Computed values

Q: What does derived from strained cells' stresses (r2SCAN+rVV10) give for Na2ThSb2 (space group P-3m1) (temperature: 600, carriers: holes, doping: 19)?
A: The compressional wave speed c$_{L}$ is 3.5 km/s.

Q: What does derived from strained cells' stresses (r2SCAN+rVV10) give for Bi$_{2}$GeTe$_{4}$ (space group R$\bar{3}$m, rhombohedral) (temperature: 600, bands: hse06, carriers: holes, doping: 19)?
A: The compressional wave speed c$_{L}$ is 2.9 km/s.

Task: estimate the derived from strained cells' stresses (r2SCAN+rVV10) result for TlScTe$_{2}$ (space group R$\bar{3}$m, rhombohedral) (temperature: 600, bands: hse06, carriers: electrons, doping: 19).
Answer: compressional wave speed c$_{L}$ 3.2 km/s

Q: What does derived from strained cells' stresses (r2SCAN+rVV10) give for TlInSe$_{2}$ (space group P6$_{3}$/mmc, hexagonal) (temperature: 600, carriers: electrons, doping: 19)?
A: The compressional wave speed c$_{L}$ is 3.3 km/s.